Simulation summary

Task: estimate the scalar-relativistic r2SCAN result for a free pair of neutral helium and nickel atoms (lowest-lying state found, taken as positive with the positive pole at Ni).
Answer: dipole at 2 Å internuclear separation -1.29 D, dipole at 2.2 Å internuclear separation -0.99 D, dipole at 2.4 Å internuclear separation -0.73 D, dipole at 2.6 Å internuclear separation -0.52 D and dipole at 2.8 Å internuclear separation -0.36 D